{"formula": "Ca2MgAu", "sg": "P4/mmm, No. 123", "xc": "GGA-PBEsol", "remark": "doubtful", "density of states within about 0.2 eV of the Fermi level [states/eV per atom]": 0.712}
{"formula": "RbK2IrH6", "sg": "Fm-3m, No. 225", "xc": "HSE06 hybrid DFT", "computed widest gap near the Fermi level [eV]": 4.692, "computed gap between filled and empty levels [eV]": 4.692}